Calculated properties

At the HISS level, Lu2Au2In(100) [P4/mbm] (7.7 Å film) shows a theoretical band gap of 0.00 eV. At the DFT (r2SCAN) level, YPdGe2(001) [Cmcm] (4.3 Å film) shows a mean nearest-neighbour (NN) spacing of 2.637 angstrom, a slab thickness between the outermost nuclei of 2.310 angstrom and a minimum interatomic distance of 2.506 angstrom. According to DFT (r2SCAN), neutral V_{Co} (next to 12 Co, 3 Mo and 1 Ta) in Ta2MoCo8Ni [P3m1] (36-atom cell, from the pure elements) has a defect formation energy of 2.33 eV. At the GAM level, Sc5C(11-20) [R-3m] (9.8 Å film) (remark: doubtful: it includes the strain energy of another functional's geometry) shows a surface energy per unit area of 1.65 J m-2. At the EV93 level, a (11-20) film of MgCN2 (about 8 Å thick, with Ba for the outermost Mg) shows a theoretical band gap of 1.05 eV. At the DFT (LDA) level, Zr_{Bi} in Cs2LiBiCl6 [Fm-3m] (1 in 4) shows a theoretical width of the largest electronic gap close to EF of 3.500 eV and a theoretical energy gap between occupied and unoccupied states of 0.000 eV. At the DFT (LDA) level, a two-dimensional (2D) nanosheet of SbSeCl [R-3m] (3 layers) (remark: doubtful) shows an ionization energy of 6.50 eV. At the DFT (r2SCAN) level, a neutral Zr vacancy in Zr2PtPd5 [Pbam] (32-atom cell) shows a N(E) within ~0.4 eV of EF of 0.426 states/eV per atom.